Formula  Symmetry  Case  Theory  Remark  Surface energy [J/m²]
AlGa2N3(11-20) slab  #156  9.5 Å thick film  LDA  doubtful: it includes the strain energy of another functional's geometry  2.37